Simulation summary

[PBEsol] Ti3RuCoCu (I4/mmm, No. 139), (001) in-plane biaxial strain of +0.75%: DOS near E_F (about ±0.4 eV) = 0.934 states/eV per atom, spin polarization near the Fermi level = 10.26 %, largest local spin magnetic moment μ_spin = 0.662 μB, elastic strain energy = 0.770 meV/atom, direction-averaged in-plane stress σ_ip (positive for tension) = 1.508 GPa